DFT results

chlorine substituting for a single silicon atom 0.6 Å beneath the nickel-terminated (100) surface of delta-Ni2Si, lattice constants ordered b < a < c, chlorine displaced from the site upon relaxation
functional: rev-vdW-DF2
remark: this method missed its lab check on pure metals; reference state: metastable, as a structure with a displaced host atom lies lower
energy of segregation from the corresponding site 3.5 Å deep to this site (negative if favorable): -3.33 eV

brookite-type TiO2 in which tin replaces 4 of the titanium atoms in 8 formula units, 1 SQS cell, stress = 0
functional: HSE06 on r²SCAN+rVV10 geometries
remark: the same calculation in r2SCAN+rVV10 missed its lab check; these methods wrongly put other TiO2 phases below rutile; the brookite cell's phonons weren't tested
ΔE_tot w.r.t. the rutile-type phase: 55.8 meV per formula unit

In-Ga-Zn oxide (amorphous, 10:1:1 metal atomic ratio), Ga atom (bonded to 4 O; to 5 O without the defect; 2.37 Å from the defect) at an O vacancy holding one H (charge +1; as H on metal; the missing O was bonded to 2 In, 1 Ga and 1 Zn; nearest metals In at 2.1 Å, Zn at 2.2 Å, In at 2.2 Å, Ga at 2.4 Å and In at 3.6 Å)
functional: r2SCAN meta-GGA
remark: such values missed their lab check; a learned potential made the glass
⁷¹Ga quadrupolar coupling constant C_Q: 18.2 MHz
asymmetry parameter η of the electric field gradient tensor: 0.51

gas-phase reaction Zn(NiPr2)2 → ZnH(NiPr2) + iPrN=CMe2
functional: PBE0-D3(BJ)
remark: not checked against measurements
one-step activation enthalpy at 298 K: 166.2 kJ/mol
ΔS‡ (298 K, 1 bar), one step: -8 J/(mol K)

amorphous Si3N4, one Kr atom, at one cell's lowest site, centred 2.33 Å from the nearest atom of the undisturbed glass, closest contact Kr to N 2.60 Å, at rest
functional: r²SCAN+rVV10
remark: a learned potential made the glass
highest harmonic frequency from the guest-only partial Hessian: 200 cm^-1
guest harm. vib. freq. (2nd highest, glass fixed): 140 cm^-1
ω_harm of the guest (3rd highest mode, fixed host): 100 cm^-1

the gas-phase dissociation IrCl3(NH2)⁺ → IrCl2(NH2) + Cl⁺
functional: ωB97M-V//ωB97X-D3(BJ)
remark: not checked against measurements
0 K dissociation energy: 6.27 eV

surface reaction CH2CH_ads → CH2C_ads + H_ads on IrAl(110), Al/Ir termination
functional: rev-vdW-DF2
remark: this method missed its lab check
activation energy (E_a) relative to the adsorbed reactant state: 0.53 eV

H at an interstitial site in amorphous In-Ga oxide (In:Ga = 1:2 at. ratio)
functional: r2SCAN meta-GGA
remark: a learned potential made the glass; not checked against measurements; some of its traps are shallow in r2SCAN, and may ionise in a larger cell
SD over sites of E(OH beside 2 trapped e⁻) − E(hydride) at q = -1: 0.40 eV

removal of one oxygen atom from an isolated SeO(OH) molecule to leave Se(OH)
functional: r²SCAN-D4//ωB97X-D3(BJ)
remark: not checked against measurements
bond dissociation energy (BDE) at 0 K: 4.34 eV

Al2O3-covered Al0.25Ga0.75N(0001), O atom (bonded to 4 Al at 1.85 to 1.97 Å; 2.2 Å from the defect's centre; 2.6 Å into the amorphous Al2O3 from the interface at the Ga face (0001) of Al0.25Ga0.75N) at an O vacancy (charge 0; 0.8 Å into the amorphous Al2O3 from the interface at the Ga face (0001) of Al0.25Ga0.75N) in a stack
functional: PBEsol ΔSCF on HSE06 geometries
remark: atoms' shifts narrowly missed their lab check; one small model of the interface; the glass has partly ordered
O 1s core-level shift with respect to the mean binding energy in the interior of a-Al2O3 without the defect: 0.89 eV
initial-state (IS) core-level shift ΔE_IS of O 1s, with the mean binding energy inside the defect-free amorphous Al2O3 taken as zero: 1.12 eV
O 1s final-state shift, referenced to the mean peak position in the interior of the pristine amorphous Al2O3: -0.23 eV

the reaction SiClI3* → SiI3* + Cl* on Si-terminated MnP-type RhSi(011) (axes b < a < c)
functional: harmonic transition-state theory on r²SCAN+rVV10//rev-vdW-DF2
remark: the same calculation in rev-vdW-DF2 missed its lab check on barriers; the path may rise further; only an estimate, as no saddle converged; a reactant or product has no intact minimum
lg(k_fwd/s⁻¹) at 200 °C: 10.8
lg(k_fwd/s⁻¹) at 300 °C: 11.1
lg(k_fwd/s⁻¹) at 400 °C: 11.3
log10 of the reaction probability per gas-surface collision at 300 °C: 0.0

gas-phase conversion of AlH(CH3)2 to AlH(SiH3)(CH3) via silylation by Si2H6 with release of SiH3CH3
functional: transition-state theory with Eckart tunneling on ωB97M-V//ωB97X-D3(BJ)
remark: not checked against measurements
log₁₀ of the second-order rate constant (cm³ molecule⁻¹ s⁻¹) in the infinite-pressure limit at 100 °C: -34.2
log₁₀ of the second-order rate constant (cm³ molecule⁻¹ s⁻¹) in the infinite-pressure limit at 200 °C: -30.1
log₁₀ of the second-order rate constant (cm³ molecule⁻¹ s⁻¹) in the infinite-pressure limit at 300 °C: -27.5
log₁₀ of the second-order rate constant (cm³ molecule⁻¹ s⁻¹) in the infinite-pressure limit at 400 °C: -25.5

the gas-phase reaction WOCl3 → WCl3 + O
functional: RPBE//PBE0-D3(BJ)
remark: not checked against measurements
ΔH_298K of reaction: 681.9 kJ/mol

diamond cubic silicon (space group Fd-3m), complex formed by a substitutional C atom and a substitutional Ga atom, charge -1, atom: Si with 3 Si at 2.34 to 2.37 Å and 1 Ga at 2.44 Å, 2.4 Å from the defect
functional: PBEsol ΔSCF on r²SCAN geometries
remark: such values missed their lab check; one k-point can split like atoms by about 0.3 eV; the frozen core may make Si's shifts 10 to 20% too large
Si 2p binding energy shift with respect to the pristine bulk: -0.62 eV

bare TiN(100), reaction MoO2Cl2 → MoO2Cl* + Cl* at a full inhibitor layer of trichloro(propyl)silane (bound by Si(nPr)Cl3 → SiC3H7Cl2* + Cl*; 1.7 per nm²), less one molecule per cell,, 1.78 nm² cell
functional: optB88-vdW//r²SCAN+rVV10
remark: not checked against measurements; its electronic state is in doubt
TS energy relative to separated reactants: -2.86 eV
barrier height measured from the adsorbed state: 1.05 eV
ΔE_TS = E_TS(with inhibitor) − E_TS(without inhibitor), best site on each surface: 0.62 eV
reaction energy to the adsorbed products, relative to the separated reactants: -3.02 eV

RuF(CO)3⁺ → F⁺ + Ru(CO)3 in the gas phase
functional: ωB97M-V//ωB97X-D3(BJ)
remark: not checked against measurements
0 K dissociation energy: 13.73 eV

electron-attachment-induced fragmentation of vapor-phase SnH2(C2H4) into SnH(C2H4)⁻ and neutral H
functional: CCSD(T)//ωB97X-D3(BJ)
remark: not checked against measurements
thermochemical onset at 0 K: 1.21 eV

rhombohedral Ir3ScSi7 (space group R-3c), r²SCAN geometry
functional: DFT (PBEsol)
remark: its Fermi surface is small, so slight doping could change this greatly
G/A (ballistic) across (0001): 0.0276 ×10¹⁵ S/m²
G/A (ballistic) across (10-10): 0.0374 ×10¹⁵ S/m²
G/A (ballistic) across (11-20): 0.0371 ×10¹⁵ S/m²
G/A (ballistic) across (10-11): 0.0381 ×10¹⁵ S/m²

gas-phase reaction CoCp(CO)2 → CoCp(CO) + CO
functional: a collision-limit estimate on r²SCAN-D4//PBE0-D3(BJ) with Lindemann falloff
remark: not checked against measurements; the products need a change of spin
log₁₀ k_ub (s⁻¹), upper bound at T = 300 °C and p(N2) = 100 Pa: 1.0

In-Ga-Zn oxide (amorphous, 5:1:6 metal atomic ratio), O atom (bonded to 2 In and 1 Zn at 1.95 to 2.18 Å), defect-free, melt-quenched sample 1
functional: r2SCAN meta-GGA
remark: such values missed their lab check; a learned potential made the glass
¹⁷O quadrupole coupling constant (C_Q): 5.33 MHz
asymmetry parameter η of the electric field gradient tensor: 0.78

surface reaction Al(CH3)2F_ads → Al(CH3)2_ads + F_ads on single-crystal Rh(111)
functional: harmonic transition-state theory on r²SCAN+rVV10//rev-vdW-DF2
remark: the same calculation in rev-vdW-DF2 missed its lab check on barriers; the slab's lower magnetic state isn't used
lg(k_fwd/s⁻¹) at 200 °C: -3.0
lg(k_fwd/s⁻¹) at 300 °C: -0.1
lg(k_fwd/s⁻¹) at 400 °C: 1.9
log10 of the reverse rate constant in s⁻¹ at 300 °C, per site at unit coverages: 11.7
log10 of the reaction probability per gas-surface collision at 300 °C: 0.0

transition state of the gas-phase reaction Ru(C2H5)Cp(CO)2 + Si(OH)(CH3)(OSiH3)2 → Ru(OSi(CH3)(OSiH3)2)Cp(CO)2 + C2H6, singlet path; second reactant: a molecular model of a silanol beside a methyl; surface modeled: a low-k organosilicate
functional: ωB97X-D3(BJ)
length of the forming H–C bond: 1.48 Å
Mayer bond order of the forming H-C bond: 0.40

pristine Al(111), O atom (bonded to Mo, and to Al of the surface; one of 2 alike) of intact adsorbed MoO2Cl2, areal coverage of 0.91 per square nanometer
functional: PBEsol ΔSCF on r²SCAN+rVV10 geometries
remark: its lab check passed, but had no case like this; partly dissociated, with a bond stretched by over 18%; at best metastable, as a reacted form is lower
Fermi-referenced O 1s XPS binding energy calibrated to a single measured peak: 529.74 eV

SiCl/Mo3Si(110) (Si-terminated)
functional: rev-vdW-DF2
nearest-neighbor distance from adsorbate Si to surface Si: 2.49 Å
smallest bond length between Si of the adsorbate and Mo of the surface: 2.49 Å
Si–Cl bond length in the adsorbate: 2.07 Å